At the harmonic transition-state theory on RPBE//rev-vdW-DF2 level, the reaction Ru(CH2CHCHCH2)(PhEt)* → Ru(PhEt)* + CH2CHCHCH2* on Ru(0001) precovered with 7.5 NH per nm² (1.59 nm² cell, PhEt: ethylbenzene) (remark: a lower path may have been missed; only an estimate, as no saddle converged; may be too fast, as any rise to the separated fragments isn't counted) shows a log10 of the probability of reaction per impinging gas molecule at 300 °C, provided the layer does not block it of -32.1. At the harmonic transition-state theory on RPBE//rev-vdW-DF2 level, the reaction MoH2Cp2* → MoH2(cyclo[CCHCHCHCH])(Cp)* + H* on Mo(110) precovered with 11.4 H per nm² (1.75 nm² cell) (remark: the barrier may be far too high, as the path may not begin at the reactant's lowest pose; may be too fast, as any rise to the separated fragments isn't counted) shows a log10 of the probability of reaction per impinging gas molecule at 300 °C, provided the layer does not block it of -1.3.